According to RPBE//rev-vdW-DF2, the bond scission of adsorbed CH2CH(CH2)O that gives CH2CH(CH)O* and H* on iridium (111) (remark: not checked against measurements) has a reaction energy with each species adsorbed separately of 0.51 eV.
According to RPBE//rev-vdW-DF2, bond scission in adsorbed WO((CH3)3CN) yielding the adsorbates WO and (CH3)3CN on the W(110) facet (remark: this method puts whole depositions too far uphill) has a reaction energy with each species adsorbed separately of 0.19 eV.
According to optB88-vdW//rev-vdW-DF2, breakdown of CH2C(O)CHCCHC already adsorbed on rhodium (111) into CCHCCHCO* and CH2* (remark: not checked against measurements) has a reaction energy with each species adsorbed separately of 0.34 eV.
At the rev-vdW-DF2 level, the conversion of adsorbed NH3 and adsorbed fluorine into adsorbed NH2 and adsorbed HF on Ru(0001) (remark: not checked against measurements) shows a reaction energy with each species adsorbed separately of 0.61 eV.
According to r2SCAN+rVV10, the etch step (*Si)SiH3 → *SiH + SiH2(g) (SiH2 leaving) on Si(111) terminated with one H per outermost Si atom (cell area 1.15 nm²) (remark: this method missed its lab check on desorption; a structure isn't fully relaxed) has a reaction energy including product desorption of 2.99 eV.
At the rev-vdW-DF2 level, the surface step MoCl* + H* → Mo* + HCl* on a Mo(110) surface (remark: this method puts whole depositions too far uphill) shows a reaction energy with each species adsorbed separately of 2.19 eV.
At the HSE06-D3(BJ)//r2SCAN+rVV10 level, the etch step (*O)2Si(CH3)2 + HF(g) + HF(g) → (*O)2SiF(CH3) + CH4(g) + HF(g) (HF replacing CH3, with a second HF as the proton's relay) on SiO2 (amorphous, Si-CH3 coverage 4.1 nm⁻²) (at the silicon atom that originally has 1.64 and 1.65 Å Si-O bonds and 1.84 and 1.85 Å Si-C bonds, losing the 1.85 Å bond, 1.45 nm² per cell) (remark: not checked against measurements; may include the release of crowding strain; one patch of a glass that a learned potential made; one site of one small amorphous model) shows a ΔE (separated reactants → separated products) of -1.51 eV and an energy of reaction from infinitely separated reactants to surface-bound products prior to desorption of -2.03 eV.
According to rev-vdW-DF2 on r2SCAN+rVV10 geometries, the reaction Si-C + H2 → Si-H + H-C of one molecule with one Si-C bond in a-SiOC (9 at.% C, H-free, Si42C10O64 supercell) (for a representative 1.89 Å bond between the Si under attack (bound to 3 O, 1 C) and the leaving-group C (bound to 4 Si, at 107°, 114° and 117° to the bond)) (remark: the same calculation in r2SCAN+rVV10 missed its lab check on reaction energies; the glass is a bond-switching model) has a ΔE_rxn (vs. free molecule + empty glass, negative = favourable) of 1.66 eV.